| Compound | System | Theory | Remark | Result |
|---|---|---|---|---|
| amorphous Al2O3 with 7.2 F per nm² | ligand transfer F* + B(CH3)3 → CH3* + BF(CH3)2, which hands CH3 to a top Al atom (originally bonded to 2 O and 2 F), 1.11 nm² cell | ωB97M-V//r2SCAN+rVV10 | not checked against measurements; one patch of a glass that a learned potential made; the surface is metastable, as it has a lower form | energy of the deepest minimum found relative to the separated reactants -0.69 eV; ΔE$_r$ from the lowest-energy bound state found to the separated products 0.90 eV |
| InF3(01-12) | ligand transfer F* + SiCl(CH3)3 → Cl* + SiF(CH3)3, which hands Cl to a top In atom (originally bonded to 6 F), 1.17 nm² cell | rev-vdW-DF2//r2SCAN+rVV10 | not checked against measurements | energy of the deepest minimum found relative to the separated reactants -1.25 eV; ΔE$_r$ from the lowest-energy bound state found to the separated products 0.54 eV |
| a-AlOF | ligand transfer F* + AlH(CH3)2 → H* + AlF(CH3)2, which hands H to a top Al atom (originally bonded to 4 F and 2 O), 1.39 nm² cell | rev-vdW-DF2//r2SCAN+rVV10 | not checked against measurements; one site of one small amorphous model; the starting site has a lower form | energy of the deepest minimum found relative to the separated reactants -1.94 eV |
| α-AlF$_3$(01$\bar{1}$2), six-coordinated site | ligand transfer F* + Ga(CH3)3 → CH3* + GaF(CH3)2, which hands CH3 to a top Al atom (originally bonded to 6 F), 1.92 nm² cell | rev-vdW-DF2//r2SCAN+rVV10 | not checked against measurements | energy of the deepest minimum found relative to the separated reactants -1.85 eV; ΔE$_r$ from the lowest-energy bound state found to the separated products 2.50 eV |
| CdF2(111) | ligand transfer F* + SiHCl(CH3)2 → Cl* + SiHF(CH3)2, which hands Cl to a top Cd atom (originally bonded to 7 F), 1.50 nm² cell | RPBE//r2SCAN+rVV10 | not checked against measurements | energy of the deepest minimum found relative to the separated reactants -0.59 eV; ΔE$_r$ from the lowest-energy bound state found to the separated products -0.27 eV |
| F-terminated wurtzite ZnO(10$\bar{1}$0) with 11.9 F/nm² | ligand transfer F* + SiCl(CH3)3 → Cl* + SiF(CH3)3, which hands Cl to a top Zn atom (originally bonded to 4 F and 1 O), 1.34 nm² cell | ωB97M-V//r2SCAN+rVV10 | not checked against measurements; the surface is metastable, as it has a lower form | energy of the deepest minimum found relative to the separated reactants -1.77 eV; ΔE$_r$ from the lowest-energy bound state found to the separated products 0.86 eV |
| GaF$_3$(01$\bar{1}$2) plus one GaF$_3$ unit | ligand transfer F* + SiCl2(CH3)2 → Cl* + SiFCl(CH3)2, which hands Cl to the added Ga atom (originally bonded to 6 F), 2.01 nm² cell | ωB97M-V//r2SCAN+rVV10 | not checked against measurements | energy of the deepest minimum found relative to the separated reactants -2.13 eV |
| fluorinated m-HfO$_2$($\bar{1}$11), F areal density 18.3 × 10¹⁴ cm⁻² | ligand transfer F* + Al(CH3)3 → CH3* + AlF(CH3)2, which hands CH3 to a top Hf atom (originally bonded to 5 F and 3 O), 1.31 nm² cell | HSE06-D3(BJ)//r2SCAN+rVV10 | not checked against measurements; the starting site has a lower form; the surface is metastable, as it has a lower form | energy of the deepest minimum found relative to the separated reactants -1.82 eV; ΔE$_r$ from the lowest-energy bound state found to the separated products 1.99 eV |